With LDA, we obtain for ordered Zn0.5Cd0.5Te (P-4m2, #115) ((001) biaxial strain, ε = +1.2%) a strain perpendicular to the (001) plane of -1.480 %.
Calculations on GeSc2Se2Te2 (I-4m2) (-2.4% biaxial strain in the (001) plane) with r2SCAN yield a strain perpendicular to the (001) plane of 0.730 %.
Calculations on HfVO4 (P-421m) (-1% biaxial strain in the (001) plane) with PBEsol yield a strain perpendicular to the (001) plane of 0.702 %.
Calculations on TiMo3Co8 (P-4m2, #115) ((001) biaxial strain, ε = -1%) with PBEsol yield a strain perpendicular to the (001) plane of 0.935 %.
With PBEsol, we obtain for AuIn2Sn2 (Aea2, #41) ((001) biaxial strain, ε = +1.5%) a strain perpendicular to the (001) plane of -1.988 %.
Calculations on SrPbZr2O6 (I-42m, #121) ((001) biaxial strain, ε = +1.5%) with PBEsol yield a strain perpendicular to the (001) plane of -0.857 %.
With r2SCAN, we obtain for CsCl-type LuAu ((001) biaxial strain, ε = +1%) (remark: doubtful) a strain perpendicular to the (001) plane of -1.723 %.
With PBEsol, we obtain for PbSn4Se5 (I4/mmm, #139) ((001) biaxial strain, ε = -1.6%) a strain perpendicular to the (001) plane of 0.266 %.
With r2SCAN, we obtain for barium triselenide (P-421m, #113) ((001) biaxial strain, ε = +1.5%) a strain perpendicular to the (001) plane of -0.940 %.
With r2SCAN, we obtain for Pb2FeNbO6 (P4/mmm, #123) ((001) biaxial strain, ε = -1.6%) a strain perpendicular to the (001) plane of 1.572 %.
With PBEsol, we obtain for ordered PbZr0.5Ti0.5O3 (P4mm, #99) ((001) biaxial strain, ε = -3%) a strain perpendicular to the (001) plane of 7.547 %.
With r²SCAN+D3(BJ), we obtain for alpha-argentic fluoride ((001) biaxial strain, ε = +3%) a strain perpendicular to the (001) plane of -3.817 %.